| Compound | Space group | System | Method | Remark | Result | measured |
|---|---|---|---|---|---|---|
| ZrS2 | R-3m | +0.5% biaxial strain in the (0001) plane | PET-OMAD-S+D3(BJ) (machine-learned potential) | - | strain energy 0.484 meV per atom; mean biaxial stress (tension positive) 0.754 GPa | - |
| Sn$_{5}$Ge$_{4}$Si$_{3}$ | Cm | - | HSE06 hybrid DFT | - | calculated band gap E$_{g}$ 0.00 eV | - |
| CdZn$_{4}$S$_{3}$Te$_{2}$ | R3m | at a pressure of 1 GPa | MACE-MPA-0 (machine-learned potential) | - | lowest zone-centre optic mode frequency (negative when imaginary) 25.11 cm⁻¹ | - |
| Sc$_{2}$IrAg | Fm$\bar{3}$m | - | r2SCAN meta-GGA | without LO-TO splitting | top zone-centre optical mode 256 cm⁻¹ | - |
| BaSrF2 | R-3m | -1.5% biaxial strain in the (0001) plane | DFT (PBEsol) | - | N(E) within ~0.2 eV of E$_{F}$ 0.321 states/eV per atom; Fermi velocity averaged over the Fermi surface 2.415 10⁵ m/s; strain energy 2.869 meV per atom; mean biaxial stress (tension positive) -1.120 GPa | - |
| InBi | P4/nmm | biaxially strained by +1.6% in the (001) plane | DFT (PBEsol) | without LO-TO splitting | top zone-centre optical mode 112 cm⁻¹ | - |
| AgGa$_{7}$ | Fm$\bar{3}$m | - | r2SCAN meta-GGA | - | compression modulus 63 GPa | - |
| ScInN$_{2}$ | Pmmm | - | PET-OMAD-S (machine-learned potential) | - | volume 11.9 Å³ per atom | - |
| W$_{2}$PtAg | Amm2 | - | DFT-LDA | doubtful: it includes the strain energy of another functional's geometry | ΔH$_{f}$ 0.30 eV atom⁻¹ | - |
| CuNbO3 | C2/m | +2.4% biaxial strain in the (001) plane, other dimensions held | r2SCAN meta-GGA | - | strain energy 6.477 meV per atom; mean biaxial stress (tension positive) 3.179 GPa | - |
| CaMg$_{7}$Se$_{8}$ | F$\bar{4}$3m | - | HSE06 hybrid DFT | doubtful: it includes the strain energy of another functional's geometry | enthalpy of mixing ΔH$_{mix}$ from the F$\bar{4}$3m end members MgSe and CaSe 20.18 meV per atom | - |
| BeHg$_{4}$Te$_{5}$ | I$\bar{4}$ | - | MS1 | - | volume 31.7 Å³ per atom | - |
| ZnC$_{2}$N$_{2}$S$_{2}$ | C2/m | - | evGW0@r2SCAN | - | calculated band gap E$_{g}$ 5.82 eV | - |
| Hf$_{4}$AlPC$_{2}$ | P$\bar{6}$m2 | - | HSE06 hybrid DFT | - | ΔH$_{f}$ -0.99 eV atom⁻¹ | - |
| SiC | Cmmm | at a pressure of 4 GPa | r2SCAN+D3(BJ) | - | a 3.699 Å; cell length b 9.591 Å; length of lattice vector c 3.119 Å; crystallographic density D$_{x}$ 2.407 g/cm^3; average nearest-neighbor distance 1.611 Å; minimum first-shell coordination distance d$_{min}$ of C 1.366 Å | SiC (moissanite (hexagonal), P63mc) at ambient pressure: density 3.2 g/cm³ |
| IrPt$_{3}$ | P4/mmm | - | r2SCAN meta-GGA | without LO-TO splitting | top zone-centre optical mode 188 cm⁻¹ | - |
| PbCdSn$_{2}$Te$_{4}$ | P2/m | -2.4% uniaxial strain parallel to [001] | PET-OMat-S (machine-learned potential) | - | strain energy 2.185 meV per atom; tension-positive uniaxial stress -0.883 GPa | - |
| Ti$_{2}$CuAl | P4/mmm | - | SOGGA11 | - | lowest zone-centre optic mode frequency (negative when imaginary) 149.1 cm⁻¹ | - |
| KRuF$_{6}$ | R$\bar{3}$ | - | DFT (PBEsol) | - | volume 20.9 Å³ per atom | - |
| TaNbMn | Imma | - | DFT (PBEsol) | - | compression modulus 214 GPa | - |
| HfTaGe4 | C2/m | - | r2SCAN meta-GGA | - | ΔH$_{f}$ -0.18 eV atom⁻¹ | - |
| La2Pd2GeAs | P-6m2 | at 2 GPa | r2SCAN meta-GGA | - | volume 22.4 Å³ per atom | - |
| BaSrCa2O4 | P4/mmm | - | DFT (PBEsol) | doubtful: the cell and its end members may not have kept one structure | enthalpy of mixing ΔH$_{mix}$ from the Pm$\bar{3}$m end members BaSr$_{3}$O$_{4}$ and BaCa$_{3}$O$_{4}$ 15.24 meV per atom | - |
| Ba$_{2}$ZnCdSn$_{2}$ | C2/m | - | r2SCAN+SOC | doubtful: it includes the strain energy of another functional's geometry | enthalpy of mixing ΔH$_{mix}$ from the P63/mmc end members BaZnSn and BaCdSn 4.785 meV per atom | - |